Compound & System & Theory & Remark & Energy to move a solute from a substitutional site in bulk MoSi$_{2}$ to the MoSi$_{2}$ fracture surface (negative if bound) [eV] \\
\hline
Sb in place of Si at the metastable (non-ground-state) coincidence interface of tetragonal MoSi$_{2}$(110) with O-terminated α-quartz SiO$_{2}$(0001) & one solute atom per 1.59 nm², matched at 9:7 surface cells, rotated by 19°, SiO2 strained by 4.4% and 4% & r²SCAN & not checked against measurements; an idealized interface, with no sites tried inside the SiO2; the partner has distorted; the clean interface may be only metastable; the host has moments that may be an artifact; the conductor would break within itself first; the fracture surfaces are metastable; the bare oxygen-rich face may have a lower form & -3.49 \\